First-principles data

[HSE06 on r2SCAN geometries] InGaZnO₄ (amorphous), O atom (bonded to 1 In, 1 Ga and 2 Zn at 1.81 to 2.58 Å), pristine, quenched model 3 (remark: such values missed their lab check; a learned potential made the glass): C_Q(¹⁷O) = -3.56 MHz